Calculated properties

[DFT-PBEsol] Co7Cu (Fm-3m), fixed Pd7Cu cell: average DOS within approximately ±0.2 eV of the Fermi level = 1.640 states/eV per atom, spin polarisation of the electronic states near the Fermi level = -77.69 %, VRH shear modulus G = 27.55 GPa, Young's modulus (Voigt–Reuss–Hill average) = 62.71 GPa, second-order elastic constant C11 = 51.21 GPa, second-order elastic constant C12 = 17.73 GPa
[DFT-PBEsol] LaZrAgN (Cmcm), biaxial ε_∥ = -2%, (100) plane: average DOS within approximately ±0.2 eV of the Fermi level = 0.679 states/eV per atom, total energy per atom referenced to zero strain = 10.67 meV per atom, average in-plane stress (σ_xx + σ_yy)/2 (tensile > 0) = -4.382 GPa